Simulation summary

PBE0@PBE run on alpha-platinic oxide (#186), 2D slab, 2 ML finished: electron affinity χ = 4.77 eV
HSE06@PBE run on CuPt-ordered In0.5Ga0.5P(11-20), t_film = 6.0 Å finished: E_vac − E_VBM = 5.72 eV
PET-MAD-S 1.6+D3(BJ) (machine-learned potential) run on Bi2 S3 Sb2 Se3 (#6) finished: shear modulus (VRH average) = 9.22 GPa, polycrystalline Young's modulus (Hill) = 24.73 GPa
GGA-PBE run on Au1 La1(110) (#221), t_film = 21.0 Å finished: density of states within about 0.2 eV of the Fermi energy = 0.925 states/eV per atom